Calculated properties

When CuAg5 [P4/nmm] is calculated with r²SCAN, the modulus of rigidity is 29 GPa and the modulus of elasticity is 79 GPa.
When Al(NH3)PO4 [P3] is calculated with r²SCAN+rVV10, the modulus of rigidity is 18 GPa and the modulus of elasticity is 44 GPa.
When BaSr3O4 [Pm-3m] is calculated with r²SCAN+rVV10, the modulus of rigidity is 53 GPa and the modulus of elasticity is 133 GPa.
When Ga2SiO5 [Pnma] is calculated with r²SCAN, the modulus of rigidity is 72 GPa and the modulus of elasticity is 187 GPa.
We ran r²SCAN+U on 2H-YCuO2 [P63/mmc] and found that its modulus of rigidity is 36 GPa and its modulus of elasticity is 99 GPa.
When Ba5Ta4O14 [C2/m] is calculated with r²SCAN, the modulus of rigidity is 58 GPa and the modulus of elasticity is 149 GPa.
When RbNaTlGaF6 [F-43m] is calculated with r²SCAN, the modulus of rigidity is 26 GPa and the modulus of elasticity is 66 GPa.
When CaMg3Se4 [P4/mmm] is calculated with r²SCAN+rVV10, the modulus of rigidity is 43 GPa and the modulus of elasticity is 105 GPa.
We ran r²SCAN on Sr2Al3O6 [I-43m] and found that its modulus of rigidity is 33 GPa and its modulus of elasticity is 74 GPa.
We ran r²SCAN on Tl2Ga2Se3S [Aea2] and found that its modulus of rigidity is 10 GPa and its modulus of elasticity is 26 GPa.
We ran r²SCAN+rVV10 on Cs2CaCdCl6 [Fm-3m] and found that its modulus of rigidity is 17 GPa and its modulus of elasticity is 44 GPa.
When ZrNi2Cu3 [Imm2] is calculated with r²SCAN, the modulus of rigidity is 74 GPa and the modulus of elasticity is 194 GPa.
When CsC4Bi2Se [P2/m] is calculated with r²SCAN+rVV10, the modulus of rigidity is 27 GPa and the modulus of elasticity is 68 GPa.
When La4Mn3O12 [C2/m] is calculated with r²SCAN, the modulus of rigidity is 63 GPa and the modulus of elasticity is 167 GPa.
When CaCdZnAs2 [P3m1] is calculated with r²SCAN, the modulus of rigidity is 33 GPa and the modulus of elasticity is 83 GPa.
We ran r²SCAN on BaPtSn [P213] and found that its modulus of rigidity is 18 GPa and its modulus of elasticity is 48 GPa.
When Bi31MoAs16SeS31 [Pm] is calculated with r²SCAN+rVV10, the modulus of rigidity is 22 GPa and the modulus of elasticity is 55 GPa.
When Cu3TaTe2Se2 [F-43m] is calculated with r²SCAN+rVV10, the modulus of rigidity is 26 GPa and the modulus of elasticity is 64 GPa.
We ran r²SCAN on Si2PNCl2 [P3] and found that its modulus of rigidity is 6 GPa and its modulus of elasticity is 14 GPa.
We ran r²SCAN on Ca2SnGeS4 [P31] and found that its modulus of rigidity is 26 GPa and its modulus of elasticity is 66 GPa.
We ran r²SCAN on MnPt4 [Cmmm] and found that its modulus of rigidity is 88 GPa and its modulus of elasticity is 236 GPa.
When V9W5Se24 [Pmm2] is calculated with r²SCAN, the modulus of rigidity is 44 GPa and the modulus of elasticity is 105 GPa.
We ran r²SCAN on Cd3SiAs2S2 [P-4m2] and found that its modulus of rigidity is 23 GPa and its modulus of elasticity is 61 GPa.
We ran r²SCAN on LaLu2O3N [Pnma] and found that its modulus of rigidity is 72 GPa and its modulus of elasticity is 185 GPa.
We ran GGA-PBEsol on Hf4N5H2 [P-3m1] and found that its modulus of rigidity is 78 GPa and its modulus of elasticity is 189 GPa.
We ran r²SCAN on ScPt5Ga2 [I4/mmm] and found that its modulus of rigidity is 76 GPa and its modulus of elasticity is 204 GPa.
When TiTaN2 [P63/mmc] is calculated with r²SCAN, the modulus of rigidity is 190 GPa and the modulus of elasticity is 474 GPa.
We ran r²SCAN+rVV10 on KGe30MoTe8Se24 [Cm] and found that its modulus of rigidity is 21 GPa and its modulus of elasticity is 53 GPa.
We ran r²SCAN on HgZnAs2P2 [P21/c] and found that its modulus of rigidity is 32 GPa and its modulus of elasticity is 81 GPa.
When KPd2 [Fd-3m] is calculated with r²SCAN, the modulus of rigidity is 34 GPa and the modulus of elasticity is 89 GPa.
We ran r²SCAN on Sc3SbSe2 [C2/c] and found that its modulus of rigidity is 46 GPa and its modulus of elasticity is 116 GPa.
We ran r²SCAN+rVV10 on neodymium pyrogermanate [Fd-3m] and found that its modulus of rigidity is 109 GPa and its modulus of elasticity is 277 GPa.